Calculations on Zr₅CuSb₃ (zirconium copper antimonide) in P6₃/mcm, no. 193 (geometry optimized at the r²SCAN level) with PBEsol + Boltzmann transport with a constant mean free path (remark: the same calculation in r2SCAN missed its lab check; so anisotropic that a polycrystal's value can lie far from the mean) yield an effective carrier density derived from the magnitude of the averaged Hall coefficient at 295 K of 1.34 ×10²² cm⁻³ and a ratio of Hall mobility to mean free path (in nm) at 295 K of 1.98 cm²/Vs.
With PBEsol + Boltzmann transport with a constant mean free path, we obtain for β-MgPd₃ (geometry optimized at the r²SCAN level) (remark: the same calculation in r2SCAN missed its lab check) an effective carrier density derived from the magnitude of the averaged Hall coefficient at 295 K of 37.4 ×10²² cm⁻³ and a ratio of Hall mobility to mean free path (in nm) at 295 K of 0.216 cm²/Vs.
With HSE06 + Boltzmann transport with a constant mean free path, we obtain for fcc silver (geometry optimized at the r²SCAN level) (remark: the same calculation in r2SCAN missed its lab check) an effective carrier density derived from the magnitude of the averaged Hall coefficient at 295 K of 8.98 ×10²² cm⁻³ and a ratio of Hall mobility to mean free path (in nm) at 295 K of 0.813 cm²/Vs.
With LAK + Boltzmann transport with a constant mean free path, we obtain for Ir₂Al₉ intermetallic in P2₁/c, no. 14 (r2SCAN-optimized geometry with lattice parameters a < b < c) (remark: the same calculation in r2SCAN missed its lab check) an effective carrier density derived from the magnitude of the averaged Hall coefficient at 295 K of 2.56 ×10²² cm⁻³ and a ratio of Hall mobility to mean free path (in nm) at 295 K of 0.817 cm²/Vs.
Calculations on LuPt₂Si₂ (lutetium platinum silicide) in I4/mmm, no. 139 (geometry optimized at the r²SCAN level) with r2SCAN + Boltzmann transport with a constant mean free path (remark: this method missed its lab check) yield an effective carrier density derived from the magnitude of the averaged Hall coefficient at 295 K of 4.47 ×10²² cm⁻³ and a ratio of Hall mobility to mean free path (in nm) at 295 K of 1.24 cm²/Vs.
With r2SCAN + Boltzmann transport with a constant mean free path, we obtain for Zr₂Ni₇ intermetallic in C2/m, no. 12 (r²SCAN geometry, a < c < b setting) (remark: this method missed its lab check; the bands' parts of the mean Hall coefficient nearly cancel, so unequal scattering could change even its sign) an effective carrier density derived from the magnitude of the averaged Hall coefficient at 295 K of 5.56 ×10²² cm⁻³ and a ratio of Hall mobility to mean free path (in nm) at 295 K of 0.858 cm²/Vs.
Calculations on Rh2Ga9 in Pc (r2SCAN structure, axes b < a < c) with LAK + Boltzmann transport with a constant mean free path (remark: the same calculation in r2SCAN missed its lab check) yield an effective carrier density derived from the magnitude of the averaged Hall coefficient at 295 K of 3.42 ×10²² cm⁻³ and a ratio of Hall mobility to mean free path (in nm) at 295 K of 0.580 cm²/Vs.
With r2SCAN + SOC + Boltzmann transport with a constant mean free path, we obtain for TiIrGe (titanium iridium germanide) in Pnma, no. 62 (crystal structure from r2SCAN, cell edges b, a, c in order of increasing length) (remark: the same calculation in r2SCAN missed its lab check) an effective carrier density derived from the magnitude of the averaged Hall coefficient at 295 K of 5.04 ×10²² cm⁻³ and a ratio of Hall mobility to mean free path (in nm) at 295 K of 0.676 cm²/Vs.
Calculations on MoAl₅ intermetallic in P6₃22, no. 182 (geometry optimized at the r²SCAN level) with r2SCAN + Boltzmann transport with a constant mean free path (remark: this method missed its lab check) yield an effective carrier density derived from the magnitude of the averaged Hall coefficient at 295 K of 2.01 ×10²² cm⁻³ and a ratio of Hall mobility to mean free path (in nm) at 295 K of 1.22 cm²/Vs.
With LAK + Boltzmann transport with a constant mean free path, we obtain for HfSn intermetallic in P2₁3, no. 198 (geometry optimized at the r²SCAN level) (remark: the same calculation in r2SCAN missed its lab check; the lattice has imaginary phonons at 295 K in one or more functionals) an effective carrier density derived from the magnitude of the averaged Hall coefficient at 295 K of 4.11 ×10²² cm⁻³ and a ratio of Hall mobility to mean free path (in nm) at 295 K of 0.998 cm²/Vs.
With LAK + Boltzmann transport with a constant mean free path, we obtain for KAu₅ intermetallic in P6/mmm, no. 191 (geometry optimized at the r²SCAN level) (remark: the same calculation in r2SCAN missed its lab check) an effective carrier density derived from the magnitude of the averaged Hall coefficient at 295 K of 2.29 ×10²² cm⁻³ and a ratio of Hall mobility to mean free path (in nm) at 295 K of 1.62 cm²/Vs.
Calculations on Cu in Fm-3m (r2SCAN structure) with HSE06 + Boltzmann transport with a constant mean free path (remark: the same calculation in r2SCAN missed its lab check) yield an effective carrier density derived from the magnitude of the averaged Hall coefficient at 295 K of 16.7 ×10²² cm⁻³ and a ratio of Hall mobility to mean free path (in nm) at 295 K of 0.569 cm²/Vs.
Calculations on CrB-type YGe in Cmcm, no. 63 (geometry optimized at the r²SCAN level, axis convention c < a < b) with HSE06 + Boltzmann transport with a constant mean free path (remark: the same calculation in r2SCAN missed its lab check; so anisotropic that a polycrystal's value can lie far from the mean) yield an effective carrier density derived from the magnitude of the averaged Hall coefficient at 295 K of 2.37 ×10²² cm⁻³ and a ratio of Hall mobility to mean free path (in nm) at 295 K of 1.43 cm²/Vs.
Calculations on YOsB₄ (yttrium osmium boride) in Pbam, no. 55 (geometry optimized at the r²SCAN level, axis convention c < a < b) with LAK + Boltzmann transport with a constant mean free path (remark: the same calculation in r2SCAN missed its lab check) yield an effective carrier density derived from the magnitude of the averaged Hall coefficient at 295 K of 0.700 ×10²² cm⁻³ and a ratio of Hall mobility to mean free path (in nm) at 295 K of 2.93 cm²/Vs.
With HSE06 + Boltzmann transport with a constant mean free path, we obtain for Tl in P63/mmc (r2SCAN structure) (remark: the same calculation in r2SCAN missed its lab check) an effective carrier density derived from the magnitude of the averaged Hall coefficient at 295 K of 4.21 ×10²² cm⁻³ and a ratio of Hall mobility to mean free path (in nm) at 295 K of 1.34 cm²/Vs.
Calculations on BaNi₂P₄ (barium nickel phosphide) in I4/mmm, no. 139 (geometry optimized at the r²SCAN level) with LAK + Boltzmann transport with a constant mean free path (remark: the same calculation in r2SCAN missed its lab check) yield an effective carrier density derived from the magnitude of the averaged Hall coefficient at 295 K of 1.28 ×10²² cm⁻³ and a ratio of Hall mobility to mean free path (in nm) at 295 K of 2.52 cm²/Vs.
With PBEsol + Boltzmann transport with a constant mean free path, we obtain for titanium diantimonide in I4/mcm, no. 140 (geometry optimized at the r²SCAN level) (remark: the same calculation in r2SCAN missed its lab check) an effective carrier density derived from the magnitude of the averaged Hall coefficient at 295 K of 0.189 ×10²² cm⁻³ and a ratio of Hall mobility to mean free path (in nm) at 295 K of 4.64 cm²/Vs.
With r2SCAN + SOC + Boltzmann transport with a constant mean free path, we obtain for PdGa₅ intermetallic in I4/mcm, no. 140 (geometry optimized at the r²SCAN level) (remark: the same calculation in r2SCAN missed its lab check; so anisotropic that a polycrystal's value can lie far from the mean) an effective carrier density derived from the magnitude of the averaged Hall coefficient at 295 K of 2.45 ×10²² cm⁻³ and a ratio of Hall mobility to mean free path (in nm) at 295 K of 1.35 cm²/Vs.
With HSE06 + Boltzmann transport with a constant mean free path, we obtain for RhGe₄ (rhodium germanide) in P3₁21, no. 152 (geometry optimized at the r²SCAN level) (remark: the same calculation in r2SCAN missed its lab check; so anisotropic that a polycrystal's value can lie far from the mean) an effective carrier density derived from the magnitude of the averaged Hall coefficient at 295 K of 0.488 ×10²² cm⁻³ and a ratio of Hall mobility to mean free path (in nm) at 295 K of 3.45 cm²/Vs.
Calculations on CaBe2Ge2-type YIr₂Si₂ (geometry optimized at the r²SCAN level) with PBEsol + Boltzmann transport with a constant mean free path (remark: the same calculation in r2SCAN missed its lab check; so anisotropic that a polycrystal's value can lie far from the mean) yield an effective carrier density derived from the magnitude of the averaged Hall coefficient at 295 K of 2.53 ×10²² cm⁻³ and a ratio of Hall mobility to mean free path (in nm) at 295 K of 1.60 cm²/Vs.
With r2SCAN + Boltzmann transport with a constant mean free path, we obtain for SrCu₂As₂ (strontium copper arsenide) in I4/mmm, no. 139 (geometry optimized at the r²SCAN level) (remark: this method missed its lab check) an effective carrier density derived from the magnitude of the averaged Hall coefficient at 295 K of 1.65 ×10²² cm⁻³ and a ratio of Hall mobility to mean free path (in nm) at 295 K of 1.95 cm²/Vs.
With PBEsol + Boltzmann transport with a constant mean free path, we obtain for LaRh₃Ga₂ intermetallic in P6/mmm, no. 191 (geometry optimized at the r²SCAN level) (remark: the same calculation in r2SCAN missed its lab check; may not be converged; so anisotropic that a polycrystal's value can lie far from the mean) an effective carrier density derived from the magnitude of the averaged Hall coefficient at 295 K of 1.88 ×10²² cm⁻³ and a ratio of Hall mobility to mean free path (in nm) at 295 K of 2.88 cm²/Vs.
With PBEsol + Boltzmann transport with a constant mean free path, we obtain for Mg₂Tl intermetallic in P-62m, no. 189 (geometry optimized at the r²SCAN level) (remark: the same calculation in r2SCAN missed its lab check) an effective carrier density derived from the magnitude of the averaged Hall coefficient at 295 K of 7.85 ×10²² cm⁻³ and a ratio of Hall mobility to mean free path (in nm) at 295 K of 0.553 cm²/Vs.
Calculations on pyrite-type osmium dioxide (geometry optimized at the r²SCAN level) with r2SCAN + SOC + Boltzmann transport with a constant mean free path (remark: the same calculation in r2SCAN missed its lab check) yield an effective carrier density derived from the magnitude of the averaged Hall coefficient at 295 K of 0.719 ×10²² cm⁻³ and a ratio of Hall mobility to mean free path (in nm) at 295 K of 3.64 cm²/Vs.
Calculations on Sc₅Pt₉Si₇ (scandium platinum silicide) in P-6, no. 174 (geometry optimized at the r²SCAN level) with PBEsol + Boltzmann transport with a constant mean free path (remark: the same calculation in r2SCAN missed its lab check; so anisotropic that a polycrystal's value can lie far from the mean) yield an effective carrier density derived from the magnitude of the averaged Hall coefficient at 295 K of 0.423 ×10²² cm⁻³ and a ratio of Hall mobility to mean free path (in nm) at 295 K of 2.07 cm²/Vs.
With r2SCAN + SOC + Boltzmann transport with a constant mean free path, we obtain for SrHg₂ intermetallic in Imma, no. 74 (r2SCAN-optimized geometry with lattice parameters a < b < c) (remark: the same calculation in r2SCAN missed its lab check) an effective carrier density derived from the magnitude of the averaged Hall coefficient at 295 K of 1.85 ×10²² cm⁻³ and a ratio of Hall mobility to mean free path (in nm) at 295 K of 1.68 cm²/Vs.
Calculations on ZrAl3-type Pd₃Tl in I4/mmm, no. 139 (geometry optimized at the r²SCAN level) with HSE06 + Boltzmann transport with a constant mean free path (remark: the same calculation in r2SCAN missed its lab check) yield an effective carrier density derived from the magnitude of the averaged Hall coefficient at 295 K of 0.474 ×10²² cm⁻³ and a ratio of Hall mobility to mean free path (in nm) at 295 K of 3.72 cm²/Vs.
Calculations on K2Mg5Sn3 in I4/mmm (r2SCAN structure) with HSE06 + Boltzmann transport with a constant mean free path (remark: the same calculation in r2SCAN missed its lab check; so anisotropic that a polycrystal's value can lie far from the mean) yield an effective carrier density derived from the magnitude of the averaged Hall coefficient at 295 K of 0.311 ×10²² cm⁻³ and a ratio of Hall mobility to mean free path (in nm) at 295 K of 2.32 cm²/Vs.
Calculations on niobium indium carbide MAX phase (geometry optimized at the r²SCAN level) with r2SCAN + SOC + Boltzmann transport with a constant mean free path (remark: the same calculation in r2SCAN missed its lab check) yield an effective carrier density derived from the magnitude of the averaged Hall coefficient at 295 K of 8.65 ×10²² cm⁻³ and a ratio of Hall mobility to mean free path (in nm) at 295 K of 0.481 cm²/Vs.
Calculations on Hg3Tl in Pm-3m (r2SCAN structure) with r2SCAN + SOC + Boltzmann transport with a constant mean free path (remark: the same calculation in r2SCAN missed its lab check) yield an effective carrier density derived from the magnitude of the averaged Hall coefficient at 295 K of 1.02 ×10²² cm⁻³ and a ratio of Hall mobility to mean free path (in nm) at 295 K of 4.30 cm²/Vs.
With r2SCAN + SOC + Boltzmann transport with a constant mean free path, we obtain for BaTiSe3 in P63/mmc (r2SCAN structure) (remark: the same calculation in r2SCAN missed its lab check; without dispersion, so weakly bound layers or chains may lie too far apart; so anisotropic that a polycrystal's value can lie far from the mean) an effective carrier density derived from the magnitude of the averaged Hall coefficient at 295 K of 0.251 ×10²² cm⁻³ and a ratio of Hall mobility to mean free path (in nm) at 295 K of 2.30 cm²/Vs.
With LAK + Boltzmann transport with a constant mean free path, we obtain for zirconium tin carbide MAX phase in P6₃/mmc, no. 194 (geometry optimized at the r²SCAN level) (remark: the same calculation in r2SCAN missed its lab check) an effective carrier density derived from the magnitude of the averaged Hall coefficient at 295 K of 3.89 ×10²² cm⁻³ and a ratio of Hall mobility to mean free path (in nm) at 295 K of 1.09 cm²/Vs.